First-principles data

We ran r2SCAN meta-GGA on MgScTi3V3N8 [Cm] and found that its ρ_calc is 5.20 g/cc, its signed distance to the hull of all other phases (positive above) is 31 meV atom⁻¹, its cohesive energy is 6.14 eV per atom and its DOS at E_F is 0.15 per eV per atom. We ran r2SCAN meta-GGA on SrCu2F6 [Pmn21] and found that its ρ_calc is 4.34 g/cc, its signed distance to the hull of all other phases (positive above) is 63 meV atom⁻¹ and its cohesive energy is 4.24 eV per atom. We ran r2SCAN meta-GGA on the tantalum manganese aluminum carbide TaMn2AlC2 [P63/mmc] and found that its ρ_calc is 8.29 g/cc, its signed distance to the hull of all other phases (positive above) is 79 meV atom⁻¹, its cohesive energy is 5.83 eV per atom and its DOS at E_F is 0.32 per eV per atom. We ran r2SCAN meta-GGA on cobalt monogermanide [Pnma] (spin polarization neglected) and found that its ρ_calc is 8.52 g/cc, its cohesive energy is 4.35 eV per atom and its DOS at E_F is 0.729 per eV per atom. Experiment gives CoGe (Ni3Sn4 type, C2/m) a density of 8.24 g/cm³ (pycnometric). When rhenium dinitride [P4/mbm] is calculated with r2SCAN meta-GGA, the ρ_calc is 14.17 g/cc, the signed distance to the hull of all other phases (positive above) is 616 meV atom⁻¹, the cohesive energy is 5.14 eV per atom and the DOS at E_F is 0.21 per eV per atom. When Zn2V2O7 [P21/c] is calculated with r2SCAN meta-GGA, the ρ_calc is 4.08 g/cc and the cohesive energy is 5.16 eV per atom. We ran r2SCAN+U on the titanium ruthenium oxide Ti2RuO6 [P21/c] and found that its ρ_calc is 5.14 g/cc and its signed distance to the hull of all other phases (positive above) is 27 meV atom⁻¹. We ran r2SCAN+rVV10 on NiBBi [P4/nmm] and found that its ρ_calc is 9.72 g/cc, its signed distance to the hull of all other phases (positive above) is 338 meV atom⁻¹, its cohesive energy is 4.42 eV per atom and its DOS at E_F is 0.26 per eV per atom. We ran r2SCAN meta-GGA on dithulium trisulfide [R-3c] and found that its ρ_calc is 5.97 g/cc and its signed distance to the hull of all other phases (positive above) is 13 meV atom⁻¹. Experiment gives Tm2S3 (novel type) a density of 6.06 g/cm³ (after shock compression). When MgSc2Te4 [R-3m] is calculated with r2SCAN+rVV10, the ρ_calc is 5.12 g/cc and the cohesive energy is 4.16 eV per atom. We ran r2SCAN+rVV10 on Al4As2Se3 [I41/amd] and found that its ρ_calc is 3.79 g/cc, its signed distance to the hull of all other phases (positive above) is 21 meV atom⁻¹ and its cohesive energy is 4.05 eV per atom. When the bismuth indium niobium telluride BiInNbTe5 [P3] is calculated with r2SCAN+rVV10, the ρ_calc is 6.57 g/cc, the signed distance to the hull of all other phases (positive above) is 44 meV atom⁻¹, the cohesive energy is 3.44 eV per atom and the DOS at E_F is 0.20 per eV per atom. When CuMoAsS [R3m] is calculated with r2SCAN+rVV10, the ρ_calc is 6.82 g/cc, the signed distance to the hull of all other phases (positive above) is 101 meV atom⁻¹ and the cohesive energy is 4.45 eV per atom. When the gold tantalum selenide AuTaSe [Pnma] is calculated with r2SCAN+rVV10, the ρ_calc is 11.83 g/cc, the signed distance to the hull of all other phases (positive above) is 274 meV atom⁻¹, the cohesive energy is 5.20 eV per atom and the DOS at E_F is 0.05 per eV per atom. We ran r2SCAN meta-GGA on LuScVFe3 intermetallic [R3m] and found that its ρ_calc is 7.64 g/cc, its signed distance to the hull of all other phases (positive above) is 18 meV atom⁻¹, its cohesive energy is 4.60 eV per atom and its DOS at E_F is 0.41 per eV per atom. When Ti4Fe3CoLa8Si4N12 [P-42m] is calculated with r2SCAN meta-GGA, the ρ_calc is 6.00 g/cc, the cohesive energy is 5.88 eV per atom and the DOS at E_F is 0.135 per eV per atom. We ran r2SCAN meta-GGA on the gallium titanium nitride GaTiN [P3m1] and found that its ρ_calc is 5.73 g/cc, its signed distance to the hull of all other phases (positive above) is 523 meV atom⁻¹, its cohesive energy is 4.88 eV per atom and its DOS at E_F is 0.41 per eV per atom. When orthorhombic molybdenum monoboride (spin polarization neglected) is calculated with r2SCAN meta-GGA, the ρ_calc is 8.61 g/cc, the cohesive energy is 6.42 eV per atom and the DOS at E_F is 0.427 per eV per atom. Experiment gives MoB (β, Cmcm) a density of 8.4 g/cm³. When In2SnO5 [P-1] is calculated with r2SCAN+rVV10, the ρ_calc is 7.11 g/cc, the signed distance to the hull of all other phases (positive above) is 64 meV atom⁻¹ and the cohesive energy is 4.74 eV per atom. When the lanthanum silver oxide La2AgO4 [P21/c] is calculated with r2SCAN meta-GGA, the ρ_calc is 6.87 g/cc, the signed distance to the hull of all other phases (positive above) is 200 meV atom⁻¹ and the cohesive energy is 5.68 eV per atom. We ran r2SCAN meta-GGA on ordered Sn0.8Si0.2 [P-6m2] and found that its ρ_calc is 4.59 g/cc, its signed distance to the hull of all other phases (positive above) is 117 meV atom⁻¹ and its cohesive energy is 3.43 eV per atom. We ran r2SCAN meta-GGA on K2Sr3Si8 [P-43m] and found that its ρ_calc is 2.46 g/cc, its signed distance to the hull of all other phases (positive above) is 140 meV atom⁻¹ and its cohesive energy is 3.62 eV per atom. When the erbium gallium nitride Er2Ga3N5 [Pca21] (spin polarization neglected) is calculated with r2SCAN meta-GGA, the ρ_calc is 7.87 g/cc. We ran r2SCAN+rVV10 on the gallium tantalum selenide Ga2TaSe5 [P1] and found that its ρ_calc is 5.89 g/cc, its signed distance to the hull of all other phases (positive above) is 31 meV atom⁻¹ and its cohesive energy is 4.24 eV per atom.